At the rVV10 level, a sheet of GdSI (space group Pmmn, #59) (1L) shows a ΔH_f of -2.00 eV/atom.
At the PBEsol level, AlCuZr (space group P-6m2, #187) shows a ΔH_f of -0.40 eV/atom.
At the PET-OMat-S (machine-learned potential) level, AlZrMg (space group P-62m, #189) shows a ΔH_f of -0.22 eV/atom.
According to r²SCAN, Sn3Pd2IrLa3 (space group P-62m, #189) has a ΔH_f of -0.98 eV/atom.
At the r²SCAN level, SnAlZr10Sb4 (space group I422, #97) shows a ΔH_f of -0.77 eV/atom.
According to LDA, Ge6SnSe8 (space group R-3, #148) (remark: doubtful: it includes the strain energy of another functional's geometry) has a ΔH_f of -0.15 eV/atom.
At the N12 level, MgY4In3 (space group I4/mmm) (remark: doubtful: it includes the strain energy of another functional's geometry) shows a ΔH_f of -0.43 eV/atom.
According to MS-B86bl, ordered Ti6ZnAl0.5Ga0.5 (space group Fm-3, #202) (remark: doubtful: it includes the strain energy of another functional's geometry) has a ΔH_f of -0.20 eV/atom.
According to HSE06, Mo3Nb2Hf3C4 (space group P3m1, #156) has a ΔH_f of -0.21 eV/atom.
At the HSE06 level, TaZr2Ge2 (space group P4/mbm, #127) shows a ΔH_f of -0.85 eV/atom.
At the HSE06 level, Cu3Bi2YO6 (space group C2/m, #12) shows a ΔH_f of -1.43 eV/atom.
According to r²SCAN, Cr2Mo4WTiC8 (space group Fmm2, #42) (remark: doubtful: it includes the strain energy of another functional's geometry) has a ΔH_f of -0.08 eV/atom.